Computed values

compound, symmetry, system, theory, remark, result
La2O6SnSr, P21/c, -, N12-SX, -, theoretical minimum direct band gap 3.529 eV
H2MnAsO5, C2/c, "neutral As vacancy, 36-atom cell", SCAN+rVV10, not the ground state; doubtful, net magnetic moment of the simulation cell (spin only) 11 μB; highest spin moment of any atom 3.400 μB
Ga2S2Te, I41md, "Au incorporated on the Ga sublattice, sublattice concentration 1/12", HSE, -, theoretical maximum gap around the Fermi energy 2.517 eV; theoretical electronic gap between occupied and empty levels 0.236 eV
Ag3Al4Co4CuNi4, Immm, -, r²SCAN, doubtful: it includes the strain energy of another functional's geometry, AlCoNiCu–AlCoNiAg mixing energy (Pmmm endmembers as reference) 1.829 meV/atom
Hf3Te2, I4/mmm, "Bi incorporated on the Hf sublattice (13-fold site), sublattice concentration 1/15", r2SCAN+D3(BJ), -, substitution energy 1.5 eV
CoPt5, P4/mmm, -, GGA-PBEsol, -, atomic volume 14 Å3/atom
Nb3Sb2Te5, I-43m, "Bi substituting for Te (4-fold site), 1 in 20", N12, doubtful: it includes the strain energy of another functional's geometry, substitution energy 1.2 eV
Cu2GdGe2, I4/mmm, "(100) face, film thickness 6.0 Å", GGA-PBEsol, -, DOS within ~0.2 eV of EF 0.966 states/eV per atom; spin polarization around the Fermi energy -33.23 %; highest spin moment of any atom 7.033 μB